First-principles data

compound; space group; case; theory; remark; result
GaScCu2O4; P-3m1, no. 164; 1:1 superlattice; GGA-PBEsol; -; enthalpy of formation -1.9 eV per atom
WNbTi2Zr2N6; P3m1, no. 156; 1:1 superlattice; GGA-PBEsol; -; enthalpy of formation -1.5 eV per atom
BiSbSTe2; -; 2D sheet, bilayer, one layer rotated by 180°, Te directly above Te; optB88-vdW; doubtful; VBM depth below vacuum 5.2 eV
Al2AsP; Pmmn, no. 59; 4:4 superlattice; PET-OMAD-S (machine-learned potential); -; volume per atom 17 Å³ per atom
Cr2Se2Te; -; 2D sheet; LDA+U; -; largest atomic spin magnetic moment 3.248 Bohr magnetons
B2CTe; -; sheet, two layers, parallel, B over B; rev-vdW-DF2; doubtful; work function φ 3.2 eV
Ni4PtCuFe2; P2/m, no. 10; 1:1 superlattice; LAK; -; net spin moment 1.2 Bohr magnetons per atom
HgZnSiS4; I-4; -; PET-OMAD-S (machine-learned potential); -; B0 41 GPa
Ga2Al2SbAs3; R3m, no. 160; -; SevenNet-0+D3(BJ) (machine-learned potential); -; "GH 22.63 GPa; Young's modulus (Voigt–Reuss–Hill average) 60.32 GPa; single-crystal elastic constant C11 94.67 GPa; single-crystal elastic constant C12 43.92 GPa; single-crystal elastic constant C13 40.33 GPa; single-crystal elastic constant C33 102.5 GPa"
MoTaSe4; P-6m2; -; PBE+D3(BJ); -; density of states N(E) averaged over approximately EF ± 0.4 eV 0.361 states/eV per atom
TaNbW2Ge2Si6; Pc; 2 + 2 superlattice; GGA-PBEsol; -; density of states N(E) averaged over approximately EF ± 0.4 eV 0.254 states/eV per atom
Ba2TeSe; P4/nmm, no. 129; 4:4 superlattice; GGA-PBEsol; doubtful; electron effective mass 0.35 m_0
SnZrS4; Cmmm, no. 65; -; GGA-PBEsol; -; "cell parameter a 8.507 Å; b lattice parameter 8.625 Å; unit-cell edge length c 3.719 Å; ρ 4.116 g/cm³; avg. NN distance rNN 2.507 Å; S–neighbour distance averaged over the 3 closest atoms 2.538 Å"
Ni4GeSi3; Pm, no. 6; -; GGA-PBE; -; density of states N(E) averaged over approximately EF ± 0.4 eV 0.304 states/eV per atom
SnSb2Te4; -; 2D sheet, bilayer, one layer rotated by 180°, Te directly above Te; rVV10; -; "cell parameter a 4.402 Å; avg. NN distance rNN 3.113 Å; geometric thickness (center to center of the outermost atoms) 26.44 Å; distance between the centres of the two layers 15.14 Å"
Sc2O3; P-3m1, no. 164; -; GGA-PBEsol; -; harmonic average of the effective mass of holes over crystal directions 0.780 m_0